single Cu adatom on Zr-substituted Ru(0001) (Zr in 1/4 of the top layer) | RPBE (remark: not checked against measurements; the added element's arrangement is assumed) | Ea for hopping along the fast-diffusion direction 0.556 eV
Si(100)(2×1) with 0.5 ML OH and 0.5 ML H paired on each dimer, with OH confined to one side of the row, N atom (in C8H25N4Zr; bonded to H, 2 C and Zr; donating an H bond to O) of reacted Zr(NMe2)4 (turned into C8H25N4Zr (with H from the slab, on O)), areal coverage of 0.85 per square nanometer | HSE06 ΔSCF on r2SCAN+rVV10 geometries (remark: its lab check passed, but had no case like this; other products may be lower) | N 1s binding energy (referenced to the vacuum level of the adsorbate-free surface, calibrated to one measured line) 404.39 eV
monoclinic zirconia, F_i, net spin moment: 1 μB for charge 0, 0 μB for charge -1, metastable defect configuration for charge 0 | DD-r2SCAN (remark: such barriers missed their lab check, and real ones can be far lower) | ΔEb for electron capture, q = 0 (classical, from potential energy curves along the configuration coordinate) 1.09 eV | Marcus electron-capture barrier, q = 0 1.27 eV
adsorbed SiF3N(CH3)2 on the Si-terminated (011) facet of IrSi (axes chosen so that b < a < c) | rev-vdW-DF2 | nearest surface Si distance from adsorbate N 2.08 angstrom | maximum C-N bond length within the adsorbate 1.51 angstrom | N–Si bond length in the adsorbate 1.78 angstrom | maximum Si-F bond length within the adsorbate 1.59 angstrom
O at an interstitial site in amorphous In-Ga-Zn oxide (In:Ga:Zn = 3:2:1 at. ratio), at a site where it rests at charge 0 as a peroxide ion, with O bonded to Ga at 1.89 Å, Ga at 2.06 Å, and O bonded to Ga at 2.08 Å, In at 2.15 Å, In at 2.34 Å, Fermi level at the conduction band minimum, against ½O2 | hybrid DFT (HSE06) (remark: a learned potential made the glass; not checked against measurements, and a related check on crystals missed; one site in one model) | defect formation energy E^f[X^q] for q = 0 0.94 eV | defect formation energy E^f[X^q] for q = -2 -0.36 eV
free-standing (110) slab of monoclinic (P21/c) HfO2 with 8 cation layers, 1 O replaced by NH on each surface per 38 Å² cell | HSE06 on r2SCAN+rVV10 geometries (remark: not checked against measurements; sensitive to the arrangement of H; the k-mesh can miss a band edge) | mean ionization potential (IP) of the top and bottom surfaces 6.07 eV | EA (average of both surfaces) 1.30 eV | calculated Eg (counting any surface states) 4.77 eV
clean Si0.5Ge0.5(100) p(2x2) slab with tilted dimers, one impact of a neutral 25 eV Ar atom, incident along the normal, aimed at a point 0.1 Å from the highest atom, which is Ge, on a line that passes 0.09 Å from Ge at the top and 1.84 Å from Ge 1.7 Å below the top, slab at 0 K | r2SCAN molecular dynamics (remark: not checked against measurements; one trajectory, not a mean) | Ar kinetic energy after reflection 1.83 eV | kinetic energy of reflected argon normalised to its impact energy (E/E0) 7.3 % | outgoing angle of the reflected argon atom with respect to the surface normal 20 deg | angle through which the reflected Ar projectile is deflected from its original direction 160 deg
amorphous Al2O3 with 7.2×10¹⁴ OH/cm², reaction [C5H7O2]* + MoOF4 → F* + [C5H7O2]MoOF3* at a full inhibitor layer of acetylacetone (enol) (bound by Hacac + OH* → C5H7O2* + H2O; 3.6 per nm²), less one molecule per cell,, surface cell area 1.11 nm², p = 10 Pa | transition-state theory on rev-vdW-DF2//r2SCAN+rVV10 (remark: not checked against measurements; one patch of a glass that a learned potential made; the slab has a lower form; with estimated vibrations) | common logarithm of the forward reaction rate coefficient (per second, from the adsorbed state) at 400 °C -0.5
amorphous In-Ga-Zn oxide (In:Ga:Zn = 2:2:1), Ga atom (bonded to 5 O at 1.84 to 2.05 Å), defect-free, quenched sample 1 | r2SCAN with semicore states (remark: such values missed their lab check; a learned potential made the glass) | quadrupole interaction constant C_Q of the ⁷¹Ga nucleus -31.1 MHz
a-HfO2 between tungsten (110) contacts, Hf atom (bonded to 4 O at 1.95 to 2.21 Å and 2 W at 2.87 to 3.38 Å; 2.7 Å into the amorphous HfO2 from the electrode's outer plane) in a stack | LAK ΔSCF on r2SCAN geometries (remark: atoms' shifts narrowly missed their lab check; one small model of the interface; the stack has a lower, rebuilt form; a final state screened by an electron from the metal, up to 1 eV under the poorly screened one; the shift's zero is unsure by a few tenths of an eV; the frozen core made Hf's shifts 21% too large in test molecules) | Hf 4f core-electron binding energy shift (ΔCEBE), zeroed at the mean for amorphous HfO2 lying 3 to 5.5 Å from the metal -1.24 eV
single gas-phase pair of neutral K and Ti atoms, most stable electronic state found | scalar-relativistic r2SCAN | energy of the HOMO with the atoms 1.8 Å apart -2.97 eV | energy of the HOMO with the atoms 2 Å apart -3.01 eV | energy of the HOMO with the atoms 2.2 Å apart -3.00 eV | energy of the HOMO with the atoms 2.4 Å apart -2.97 eV | energy of the HOMO with the atoms 2.6 Å apart -2.76 eV | energy of the HOMO with the atoms 2.8 Å apart -2.57 eV
rutile TiO2 supercell (8 formula units) with 1 In and 1 Sb substituting for Ti atoms, lowest-energy configuration in the search, zero-stress geometry, symmetry Cm, a ≤ b along the parent rutile axes | DFT (PBEsol) (remark: not checked against measurements) | cell parameter a 4.655 angstrom | b-axis length 4.655 angstrom | cell parameter along the c axis 3.011 angstrom | cell volume divided by the number of formula units 32.62 Å³ | greatest deviation of any interaxial angle from 90° 0.3 deg
ditantalum silicide (space group I4/mcm) | RPBE | a-axis lattice constant 6.2225 angstrom | unit-cell edge length c 5.1107 angstrom; vs observed: a = 6.157 Å (tetragonal)
anatase-type TiO2 containing 1 oxygen vacancy and 2 Ti-site Sc for every 12 formula units, stress-free P1 structure, lowest-energy arrangement identified | r2SCAN+rVV10 (remark: not checked against measurements) | average Ti bond length 1.919 angstrom | shortest Ti–ligand distance 1.774 angstrom | effective coordination number (ECoN) of Ti 5.4 | max. Ti displacement from ideal site 0.32 angstrom | average Sc bond length 2.078 angstrom | shortest Sc–ligand distance 1.999 angstrom
GaN in the flat-layer P6_3/mmc-type hexagonal structure (planarity imposed), with Zn on 12.5% and Zr on 12.5% of cation sites, fully relaxed, single Ga36Zn6Zr6N48 SQS | DFT (PBEsol) (remark: not checked against measurements) | unit-cell parameter a 3.371 angstrom | unit-cell edge c 4.728 angstrom
N on O's site in amorphous In-Ga-Zn oxide (In:Ga:Zn = 3:1:2), at an O site originally bonded to Zn at 1.94 Å, Ga at 1.95 Å, Zn at 2.06 Å, In at 2.24 Å | DFT (r2SCAN) (remark: a learned potential made the glass; not checked against measurements, and a related check on crystals missed; a single hole may be bound too weakly; one site in one model; may include the glass's own relaxation) | U_eff -0.36 eV
Mo (space group Im-3m), F trapped at a vacancy, F next to 5 Mo, including the vacancy's formation, F taken from HF with release of H2 | r2SCAN+rVV10 on rescaled r2SCAN geometries (remark: not checked against measurements) | E_sol (no ZPE) 3.89 eV | impurity solution energy after r2SCAN zero-point correction 3.82 eV
a shorted capacitor of wurtzite AlN (0001) between RhAl(110) electrodes, 8 cation planes thick, CsCl-type RhAl strained to fit the film, abrupt single-domain model | PBEsol on r2SCAN+rVV10 geometries (remark: the same calculation in r2SCAN+rVV10 missed its lab check; the electrode is strained by up to 6.4%; sensitive to the k-mesh; includes any change in the interface's bonding) | electron barrier change ΔΦn upon polarization switching (away from the electrode minus toward it) 0.17 eV
interstitial hydrogen near the Si4O5N2/Si(001) heterointerface, interface 2, 0.9 Å deep in Si, 1 bonded N neighbours when charged +1, 1 bonded Si when charged -1 | DFT (r2SCAN) (remark: one site in one model; shallow levels aren't counted; its depth differs with its charge) | preferred charge state for a Fermi level at the Si valence-band edge 1 e | stable charge state at the Si CBM -1 e
CO on the clean Ti-terminated TiN(111) surface, undissociated, 1.08 molecules/nm² | r2SCAN+rVV10 (remark: the slab's magnetism is unchecked; the slab's magnetism is probably much exaggerated) | minimum O-Ti distance between adsorbate O and surface Ti 2.13 angstrom | minimum C-Ti distance between adsorbate C and surface Ti 1.98 angstrom | largest-magnitude change in C-O bond length on adsorption (signed) 0.227 angstrom
Lu-substituted AlN in the zinc blende structure, with a Lu cation site fraction of 8.33%, fully relaxed, single Al44Lu4N48 SQS | r2SCAN+rVV10 (remark: not checked against measurements) | total energy relative to the wurtzite structure 59.3 meV per formula unit
surface reaction CH3C(a) → CH2C(a) + H(a) on the Si termination of HfSi(210) (unit cell axes b < c < a) | rev-vdW-DF2 (remark: this method missed its lab check) | forward barrier Ea,fwd, referenced to the adsorbed reactant 0.57 eV
hydroxylated hexagonal La2O3(0001), with 10.0 OH per nm², C atom (in C6H16HfN2; bonded to 2 H, N and C; one of 2 alike) of the adsorbed product of the step O-H* + O-Hf(NEtMe)3* → (O)2Hf(NEtMe)2* + HNEtMe (earlier: Hf(NEtMe)4 binds at O-H and loses NEtMe as HNEtMe), coverage 0.83 per nm² | r2SCAN ΔSCF on r2SCAN+rVV10 geometries (remark: not checked against measurements; one of several forms of this termination; the surface is metastable, as it has a lower form; the product may have lower forms; a little less sure, as it converged slowly) | C 1s core-level shift with respect to C bound to 2 H, N and C in gaseous TEMAH -1.65 eV | final-state (screening) part of the C 1s shift (relative to C bonded to 2 H, N and C in gaseous Hf(NEtMe)4) -0.85 eV
gas-phase dissociative ionization e⁻ + Si(nBu)Cl2 → SiCl2 + nBu⁺ (rearranged) + 2 e⁻ | PBE0-D3(BJ)//ωB97X-D3(BJ) (remark: not checked against measurements) | thermodynamic threshold (T = 0 K) 9.09 eV